DFT results

the reaction Rh(EtCp)* + O* → Rh* + cyclo[C(CH2CH3)(O)CHCHCHCH]* on Rh(111)
functional: rev-vdW-DF2
remark: the saddle is only one stage's, and another may be higher; a much lower path may exist; DFT didn't follow the whole path
rhodium-carbon distance in the activated complex (bond being broken): 2.05 angstrom
C-O bond length in the transition state (forming bond): 1.94 angstrom
ν_imag of the transition state (magnitude, slab frozen): 395 cm^-1
net adsorbate charge at the transition state from Bader analysis: -0.55 e
zero-point energy correction to the forward activation energy: -0.07 eV